DFT results

Within PET-OMat-S (machine-learned potential), Ba2GeTe3 (P-3m1) (remark: without LO-TO splitting) is found to have a highest Γ-point phonon frequency of 128 cm-1.